DFT results

With PET-OMat-S (machine-learned potential), we obtain for trigonal ordered In₀.₅Al₀.₅N (P3m1) (+1.5% uniaxial strain along [0001]) an E_strain of 2.283 meV atom⁻¹ and a σ_uniaxial (tensile > 0) of 3.784 GPa.
With GAM, we obtain for monoclinic Sr₃Ba₃AsP₂Br₃ (Cm) a direction-averaged optical dielectric constant of 5.520 and a long-wavelength refractive index n_∞ averaged over polarisation directions of 2.349.